Computed values

Formula, Symmetry, Case, Method, Remark, Result
ordered Hg0.25Cd0.75S0.875Se0.125, "P3m1, trigonal", -, SevenNet-0 (machine-learned potential), -, Voigt–Reuss–Hill shear modulus 12.51 GPa; Young's modulus (Voigt–Reuss–Hill average) 34.57 GPa; stiffness matrix element C11 65.42 GPa; stiffness matrix element C12 42.88 GPa; stiffness matrix element C13 35.37 GPa; stiffness matrix element C33 78.37 GPa
NaNdO2, R-3m, -, SevenNet-l3i5 (machine-learned potential), -, Voigt–Reuss–Hill shear modulus 39.18 GPa; Young's modulus (Voigt–Reuss–Hill average) 99.70 GPa; stiffness matrix element C11 186.2 GPa; stiffness matrix element C12 63.17 GPa; stiffness matrix element C13 31.48 GPa; stiffness matrix element C33 88.30 GPa
Fe3Pt4Co, "I4/mmm, tetragonal", -, EAM (force field), not the ground state, "Voigt–Reuss–Hill shear modulus 59.06 GPa; Young's modulus (Voigt–Reuss–Hill average) 162.5 GPa; largest normal-mode wavenumber at the simulation cell's Brillouin-zone center 236.8 1/cm; Voigt-Reuss-Hill Poisson ratio ν_VRH 0.376; speed of sound (longitudinal, polycrystalline) 4.273 km/s; transverse wave speed cT in a polycrystalline solid 1.905 km/s"
InRh2Pu2, "P4/mbm, tetragonal", -, PET-OMat-S (machine-learned potential), -, Voigt–Reuss–Hill shear modulus 27.64 GPa; Young's modulus (Voigt–Reuss–Hill average) 75.83 GPa; stiffness matrix element C11 136.3 GPa; stiffness matrix element C12 84.24 GPa; stiffness matrix element C13 83.92 GPa; stiffness matrix element C33 113.6 GPa
ordered Ca2Au2As0.5P0.5Bi, "P3m1, trigonal", -, SevenNet-0 (machine-learned potential), -, Voigt–Reuss–Hill shear modulus 10.20 GPa; Young's modulus (Voigt–Reuss–Hill average) 28.44 GPa; stiffness matrix element C11 71.20 GPa; stiffness matrix element C12 58.19 GPa; stiffness matrix element C13 37.83 GPa; stiffness matrix element C33 39.85 GPa
In7PAs2Sb4, R3m, -, PET-OMAD-S (machine-learned potential), -, Voigt–Reuss–Hill shear modulus 20.47 GPa; Young's modulus (Voigt–Reuss–Hill average) 53.50 GPa; stiffness matrix element C11 77.13 GPa; stiffness matrix element C12 31.79 GPa; stiffness matrix element C13 28.46 GPa; stiffness matrix element C33 84.34 GPa
Cd5BeS4Te2, "P3m1, trigonal", -, MACE-MPA-0 (machine-learned potential), -, Voigt–Reuss–Hill shear modulus 14.96 GPa; Young's modulus (Voigt–Reuss–Hill average) 40.50 GPa; stiffness matrix element C11 62.82 GPa; stiffness matrix element C12 34.86 GPa; stiffness matrix element C13 33.24 GPa; stiffness matrix element C33 90.27 GPa
Ni5Fe5Co2, "C2/m, monoclinic", -, EAM (force field), doubtful: it relaxed to a cell whose proportions differ from the given one's by over 8%, "Voigt–Reuss–Hill shear modulus 51.79 GPa; Young's modulus (Voigt–Reuss–Hill average) 138.9 GPa; Voigt-Reuss-Hill Poisson ratio ν_VRH 0.342; speed of sound (longitudinal, polycrystalline) 5.035 km/s; transverse wave speed cT in a polycrystalline solid 2.470 km/s; Debye temperature from elastic constants 368.5 K"
VMo2Te4, "P-1, triclinic", -, PET-OMat-S (machine-learned potential), -, "Voigt–Reuss–Hill shear modulus 41.64 GPa; Young's modulus (Voigt–Reuss–Hill average) 95.27 GPa; largest normal-mode wavenumber at the simulation cell's Brillouin-zone center 260.7 1/cm; Voigt-Reuss-Hill Poisson ratio ν_VRH 0.144; speed of sound (longitudinal, polycrystalline) 3.559 km/s; transverse wave speed cT in a polycrystalline solid 2.295 km/s"
Sc2InSe, R3m, -, PET-OMAD-S (machine-learned potential), -, Voigt–Reuss–Hill shear modulus 37.54 GPa; Young's modulus (Voigt–Reuss–Hill average) 95.93 GPa; stiffness matrix element C11 109.4 GPa; stiffness matrix element C12 46.58 GPa; stiffness matrix element C13 51.55 GPa; stiffness matrix element C33 132.3 GPa
Mg2Ti4CN, P-3m1, -, PET-OMAD-S (machine-learned potential), -, Voigt–Reuss–Hill shear modulus 59.06 GPa; Young's modulus (Voigt–Reuss–Hill average) 146.5 GPa; stiffness matrix element C11 219.0 GPa; stiffness matrix element C12 61.28 GPa; stiffness matrix element C13 35.25 GPa; stiffness matrix element C33 160.4 GPa
Cr2Ti2HfN5, "R3m, rhombohedral", -, SevenNet-l3i5 (machine-learned potential), -, Voigt–Reuss–Hill shear modulus 42.32 GPa; Young's modulus (Voigt–Reuss–Hill average) 118.6 GPa; stiffness matrix element C11 272.3 GPa; stiffness matrix element C12 174.7 GPa; stiffness matrix element C13 154.6 GPa; stiffness matrix element C33 293.4 GPa
KH2PO3Se, Cm, -, PBEsol, -, "Voigt–Reuss–Hill shear modulus 14.44 GPa; Young's modulus (Voigt–Reuss–Hill average) 35.96 GPa; Voigt-Reuss-Hill Poisson ratio ν_VRH 0.246; speed of sound (longitudinal, polycrystalline) 3.908 km/s; transverse wave speed cT in a polycrystalline solid 2.270 km/s"
TiPt2TeSe5, "Cm, monoclinic", in the unit cell of Pt2PdTeSe5, PBEsol, -, "Voigt–Reuss–Hill shear modulus 29.01 GPa; Young's modulus (Voigt–Reuss–Hill average) 75.93 GPa; Voigt-Reuss-Hill Poisson ratio ν_VRH 0.309; speed of sound (longitudinal, polycrystalline) 3.479 km/s; transverse wave speed cT in a polycrystalline solid 1.830 km/s; Debye temperature from elastic constants 222.8 K"
GaAl3SbAs3, P3m1, -, r2SCAN, -, Voigt–Reuss–Hill shear modulus 40.40 GPa; Young's modulus (Voigt–Reuss–Hill average) 101.2 GPa; stiffness matrix element C11 126.5 GPa; stiffness matrix element C12 43.40 GPa; stiffness matrix element C13 30.73 GPa
zirconium diselenide, "R-3m, rhombohedral", -, vdW-DF2, -, Voigt–Reuss–Hill shear modulus 12.25 GPa; Young's modulus (Voigt–Reuss–Hill average) 31.93 GPa; stiffness matrix element C11 93.00 GPa; stiffness matrix element C12 20.32 GPa; stiffness matrix element C13 8.15 GPa